We ran HSE06-D3(BJ)//r2SCAN+rVV10 on the reaction O-SiI3* + NH3 → O-SiI2(NH2)* + HI (co-reactant's ligand exchange; following O-H* + SiI4 → O-SiI3* + HI; the grafted Si is bonded to one O of the surface) on α-cristobalite SiO2(101) at a hydroxyl coverage of 4.9 nm⁻² (one OH per silanol Si) (1.63 nm² supercell) and found that its calculated thin-slab Eg including surface states prior to reaction is 4.74 eV, its pre-reaction HOMO level of the slab relative to E_vac is -7.37 eV, its lowest unoccupied eigenvalue of the slab prior to the step (E_vac = 0) is -2.63 eV, its calculated energy gap of the reacted thin slab including surface states once any gaseous product has left is 5.55 eV, its vacuum-aligned highest occupied eigenvalue of the slab in the final state without any gas-phase product is -7.36 eV and its post-reaction slab LUMO (vs. vacuum, any volatile product removed) is -1.82 eV.